crystal, symmetry, case, functional, remark, result
Mo2CrRuN4, #156, -, DFT (PBEsol), -, lowest optical phonon frequency at Γ (imaginary shown as negative) 63.57 cm-1
HfTiNi4, F-43m, "Pt substituting for Ni, 1 in 16", DFT-LDA, -, DOS near EF (about ±0.4 eV) 1.111 states/eV per atom
ζ′-Au5Sn, -, "Ir_Au defect (next to 10 Au and 2 Sn), substitution level 1/20", DFT (r2SCAN), doubtful, ΔE_sub 1.04 eV
Pb2CdSe2Te(10-10) surface, #164, thickness t = 11.1 Å, hybrid DFT (HSE06), -, conduction band minimum below the vacuum level 4.02 eV